Simulation summary

[r2SCAN] amorphous form of InGaZnO4, Zn atom (bonded to 4 O; 4.00 Å from the defect) at an O vacancy (charge 0; the missing O was bonded to 1 In and 2 Ga; nearest metals Ga at 1.9 Å, In at 2.2 Å, Ga at 3.0 Å, In at 3.0 Å and Zn at 3.5 Å) (remark: such values missed their lab check; a learned potential made the glass; includes a lasting rearrangement of the glass; the sign means little, as η is near 1): quadrupole coupling C_Q of ⁶⁷Zn = 30.1 MHz, field-gradient asymmetry η = 0.94
[HSE06 on r2SCAN geometries] amorphous In-Zn oxide (In:Zn = 1:3), Zn atom (bonded to 4 O; 2.38 Å from the defect) at interstitial H (charge -1; as a hydroxyl; nearest metals Zn at 2.2 Å, Zn at 2.4 Å, Zn at 2.4 Å, In at 2.6 Å and Zn at 2.7 Å) (remark: such values missed their lab check; a learned potential made the glass; it may ionize in a larger cell; metals trap two of the electrons, and in HSE06 such forms are almost never as stable as charge +1; includes a lasting rearrangement of the glass): quadrupole coupling C_Q of ⁶⁷Zn = 16.2 MHz
[r2SCAN] a-InGaZnO (In:Ga:Zn = 4:2:3), Zn atom (bonded to 3 O and 1 H; to 4 O without the defect; 1.96 Å from the defect) at an O vacancy holding one H (charge +1; as H on metal; the missing O was bonded to 1 In, 1 Ga and 2 Zn; nearest metals Ga at 1.7 Å, Zn at 2.1 Å, In at 2.5 Å, Zn at 2.8 Å and Zn at 3.5 Å) (remark: such values missed their lab check; a learned potential made the glass): quadrupole coupling C_Q of ⁶⁷Zn = -41.1 MHz, field-gradient asymmetry η = 0.48